At the SevenNet-0 (machine-learned potential) level, Ni8GeSi7 (Pm, No. 6) ((100) biaxial strain, ε = -3%) shows a V/N of 12.2 Å3/atom.
At the PBE+D3(BJ) level, GaInS2 (P-6m2, No. 187) shows an electron effective mass of 0.16 m_0.
According to GGA-PBEsol, Ti2ZrTaN4 (C2/m, No. 12) has a formation enthalpy of -1.70 eV per atom.
According to GLLB-SC, Zr3SiO8 (C2/m, No. 12) has a calculated band gap Eg of 5.17 eV.
According to MACE-MPA-0 (machine-learned potential), Al4PAs2Sb (R3m, No. 160) has a Voigt–Reuss–Hill shear modulus of 33.13 GPa, a Hill Young's modulus EH of 86.71 GPa, a single-crystal elastic constant C11 of 124.7 GPa, a single-crystal elastic constant C12 of 52.34 GPa, a single-crystal elastic constant C13 of 47.49 GPa and a single-crystal elastic constant C33 of 135.6 GPa.
According to DFT-LDA, tantalum pentoxide (Cmmm, No. 65) (input structure in space group P2/m) (remark: doubtful) has a static dielectric constant κ of 102.9. Experimentally, Ta2O5 (phase not stated) has a static permittivity of 26.
At the GGA-PBEsol level, GeF2 (Pnma) (remark: doubtful) shows a lattice constant a of 6.451 angstrom and a c-axis lattice parameter of 8.212 angstrom.
According to PBE+D3(BJ), a 2D slab of Sb4S3Te3 (remark: doubtful) has an ionization potential (IP) of 5.89 eV.